Simulation summary

formula; symmetry; system; method; remark; result
La3RhO7; Cmcm; -; DFT-PBEsol; doubtful; spin polarisation in the vicinity of the Fermi level -48.10 %
Sc4TiO4Se4; C2/m; (110) surface, 10.1 Å film; HSEsol; -; calculated energy gap 1.3 eV
BaPd₂P₄; I4/mmm, #139; -; r2SCAN-L; -; heat of formation -0.7 eV atom⁻¹
Cd₄AsSe₂I; I4̄2m, #121; (100) surface plane, film 6.2 angstroms in thickness; DFT-HSE06; -; ionization potential (IP) 5.9 eV